Computed values

compound; case; theory; remark; transition-state Bader charge of the reacting Zr atom [e]; transition-state Bader charge of the reacting F atom [e]; transition-state Bader charge of the reacting Zn atom [e]; transition-state Bader charge of the reacting C atom [e]
(100) surface of β-ZrF4; ligand transfer F* + Zn(CH3)2 → CH3* + ZnF(CH3), which hands CH3 to a top Zr atom (originally bonded to 6 F), simulation cell with a 1.54 nm² cross-section parallel to the surface; r2SCAN+rVV10; "the saddle covers only part of the step; the saddle may be that of another motion"; 2.83; -0.72; 0.96; -0.55